Computed values

Q: What does DD-RSH-CAM give for the C interstitial (C_i) in alpha-GaN?
A: The d_min(C–N), q = +4 is 1.21 angstrom, the d_min(C–N), q = +2 is 1.16 angstrom, the d_min(C–N), q = +1 is 1.23 angstrom, the d_min(C–N), q = 0 is 1.31 angstrom and the d_min(C–N), q = -1 is 1.39 angstrom.

Task: estimate the DD-RSH-CAM result for the C interstitial (C_i) in monoclinic Al7N8Sc [Cm] (ordered alloy).
Answer: d_min(C–N), q = +4 1.36 angstrom, d_min(C–N), q = +3 1.44 angstrom, d_min(C–N), q = +2 1.52 angstrom, d_min(C–N), q = +1 1.24 angstrom, d_min(C–N), q = 0 1.33 angstrom and d_min(C–N), q = -1 1.40 angstrom

Task: estimate the DD-RSH-CAM result for N-site C (C_N) in monoclinic Al3N4Y [Cm] (ordered alloy, 2a site coordinated by 2 Al and 2 Y at an average distance of 1.99 Å) (remark: this charge state isn't settled).
Answer: d_min(C–N), q = +5 1.17 angstrom, C displacement from the ideal lattice site, charge state +5 2.23 angstrom, d_min(C–N), q = +4 1.17 angstrom, C displacement from the ideal lattice site, charge state +4 2.41 angstrom, d_min(C–N), q = +3 1.17 angstrom and C displacement from the ideal lattice site, charge state +3 2.43 angstrom